Task: estimate the HSE06 on r2SCAN geometries result for a Ga atom (neighbours O at 1.83, 1.84 and 1.95 Å; H at 1.59 Å; nearest metal Ga at 3.04 Å; 1.59 Å from the defect) at an O vacancy holding two H (charge +2; as one H on metal and a hydroxyl; the missing O was bonded to 2 Ga and 1 Zn; nearest metals Ga at 1.8 Å, Zn at 2.0 Å, Ga at 2.7 Å, Zn at 3.1 Å and Zn at 3.6 Å) in reduced-density amorphous InGaZnO4 (ρ = 5.24 g cm⁻³) (remark: such values missed their lab check; a learned potential made the glass).
Answer: ⁷¹Ga C_Q 20.5 MHz and asymmetry parameter of the nuclear quadrupole interaction 0.71